Formula & Space group & Case & Functional & Theoretical band-gap energy [eV] \\
\hline
FePt2(11-20) surface & P63/mmc & d_slab = 8.6 Å & HSE06 & 0.00 \\